{"formula": "InGaZnO₄ in the amorphous phase", "case": "Ga atom (bonded to 4 O; 2.93 Å from the defect) at interstitial H (charge +1; as a hydroxyl; nearest metals Ga at 2.4 Å, Zn at 2.5 Å, Zn at 2.7 Å, Zn at 2.8 Å and Ga at 2.9 Å)", "xc": "r2SCAN meta-GGA", "remark": "such values missed their lab check; a learned potential made the glass; includes a lasting rearrangement of the glass; the sign means little, as η is near 1", "quadrupole coupling C_Q of ⁷¹Ga [MHz]": -11.3, "field-gradient asymmetry η": 0.97}
{"formula": "Ga₂O₃ in the amorphous phase", "case": "Ga atom (bonded to 5 O; 2.88 Å from the defect) at interstitial H (charge +1; as a hydroxyl; nearest metals Ga at 2.2 Å, Ga at 2.3 Å, Ga at 2.6 Å, Ga at 2.9 Å and Ga at 2.9 Å)", "xc": "HSE06 on r2SCAN geometries", "remark": "such values missed their lab check; a learned potential made the glass; includes a lasting rearrangement of the glass", "quadrupole coupling C_Q of ⁷¹Ga [MHz]": -18.5}
{"formula": "amorphous In-Ga-Zn oxide (In:Ga:Zn = 1:3:2)", "case": "Ga atom (bonded to 4 O at 1.82 to 1.90 Å), defect-free, quenched sample 7", "xc": "HSE06 on r2SCAN geometries", "remark": "such values missed their lab check; a learned potential made the glass", "quadrupole coupling C_Q of ⁷¹Ga [MHz]": 17.7}
{"formula": "a-In–Ga–Zn–O with cation ratio In:Ga:Zn = 2:2:1", "case": "Ga atom (bonded to 4 O at 1.84 to 1.89 Å), melt-quench model no. 8, without defects", "xc": "HSE06 on r2SCAN geometries", "remark": "such values missed their lab check; a learned potential made the glass; the sign means little, as η is near 1", "quadrupole coupling C_Q of ⁷¹Ga [MHz]": 16.3}
{"formula": "a-In–Ga–Zn–O with cation ratio In:Ga:Zn = 2:1:3", "case": "Ga atom (bonded to 4 O at 1.82 to 1.90 Å), melt-quench model no. 2, without defects", "xc": "HSE06 on r2SCAN geometries", "remark": "such values missed their lab check; a learned potential made the glass", "quadrupole coupling C_Q of ⁷¹Ga [MHz]": 19.5}
{"formula": "a-In–Ga–Zn–O with cation ratio In:Ga:Zn = 1:1:2", "case": "Ga atom (bonded to 4 O; 3.17 Å from the defect) at an O vacancy holding one H (charge +1; as H on metal; the missing O was bonded to 2 Ga and 1 Zn; nearest metals Ga at 1.8 Å, Ga at 2.1 Å, Ga at 3.2 Å, Zn at 3.4 Å and Zn at 3.4 Å)", "xc": "r2SCAN meta-GGA", "remark": "such values missed their lab check; a learned potential made the glass; includes a lasting rearrangement of the glass", "quadrupole coupling C_Q of ⁷¹Ga [MHz]": 13.8, "field-gradient asymmetry η": 0.61}
{"formula": "amorphous ternary oxide containing indium and gallium in a mole ratio of 1 to 1", "case": "Ga atom (bonded to 4 O; 2.99 Å from the defect) at an O vacancy holding one H (charge +1; as H on metal; the missing O was bonded to 3 In and 1 Ga; nearest metals Ga at 1.8 Å, In at 2.3 Å, In at 2.4 Å, Ga at 3.2 Å and In at 3.3 Å)", "xc": "HSE06 on r2SCAN geometries", "remark": "such values missed their lab check; a learned potential made the glass", "quadrupole coupling C_Q of ⁷¹Ga [MHz]": 10.4}
{"formula": "a-In–Ga–Zn–O with cation ratio In:Ga:Zn = 2:1:2", "case": "Ga atom (bonded to 5 O; 3.26 Å from the defect) at interstitial H (charge -1; as H on metal; nearest metals Ga at 1.7 Å, Ga at 1.8 Å, In at 2.7 Å, Zn at 3.0 Å and Ga at 3.3 Å)", "xc": "HSE06 on r2SCAN geometries", "remark": "such values missed their lab check; a learned potential made the glass; usually not the lowest form at this charge", "quadrupole coupling C_Q of ⁷¹Ga [MHz]": 9.3}
{"formula": "a-In–Ga–Zn–O with cation ratio In:Ga:Zn = 2:1:1", "case": "Ga atom (bonded to 4 O; 2.73 Å from the defect) at an O vacancy holding one H (charge +1; as H on metal; the missing O was bonded to 1 In and 2 Ga; nearest metals Ga at 1.8 Å, In at 2.0 Å, Ga at 2.7 Å, Zn at 3.2 Å and In at 3.3 Å)", "xc": "HSE06 on r2SCAN geometries", "remark": "such values missed their lab check; a learned potential made the glass", "quadrupole coupling C_Q of ⁷¹Ga [MHz]": -22.7}
{"formula": "a-In–Ga–Zn–O with cation ratio In:Ga:Zn = 1:2:1", "case": "Ga atom (bonded to 5 O; 3.74 Å from the defect) at interstitial H (charge +1; as a hydroxyl; nearest metals Zn at 2.5 Å, Zn at 2.5 Å, Zn at 2.5 Å, Ga at 3.2 Å and Ga at 3.2 Å)", "xc": "LAK on r2SCAN geometries", "remark": "such values missed their lab check; a learned potential made the glass", "quadrupole coupling C_Q of ⁷¹Ga [MHz]": 9.8}
{"formula": "a-In–Ga–Zn–O with cation ratio In:Ga:Zn = 3:1:1", "case": "Ga atom (bonded to 4 O; 3.40 Å from the defect) at interstitial H (charge +1; as a hydroxyl; nearest metals Ga at 2.6 Å, In at 2.6 Å, In at 2.6 Å, In at 3.0 Å and Zn at 3.2 Å)", "xc": "r2SCAN meta-GGA", "remark": "such values missed their lab check; a learned potential made the glass", "quadrupole coupling C_Q of ⁷¹Ga [MHz]": 25.4, "field-gradient asymmetry η": 0.62}